Compound, Symmetry, Case, Functional, DOS within ~0.4 eV of E_F [states/eV per atom]
La2Rh4AlGe3, P-4m2, "neutral Rh-on-Ge antisite (5-fold site), 30-atom cell", DFT (r2SCAN), 0.577
YWC2, Pnma, "B substituting for C (next to 2 W), 1 in 16", DFT (r2SCAN), 0.308
monoclinic Ba₃Cu₄Sb₄, C2/m, -, DFT (r2SCAN), 0.212
orthorhombic Zr₂TiN, Immm, "neutral H interstitial, 36-site supercell", hybrid DFT (HSE06), 0.450
trigonal Si₂GeSn, P3̄m1, "Bi atom occupying a Ge lattice site, substituted fraction x = 1/8", DFT-PBEsol, 0.161
Zr2GaSb3, P-4m2, "Zn substituting for Ga, 1 in 4", HISS, 0.296
SnPb2Ge2Si, Cm, -, r²SCAN+rVV10, 0.160
tetragonal PdZnIn₄, P4/mmm, -, DFT (r2SCAN), 0.315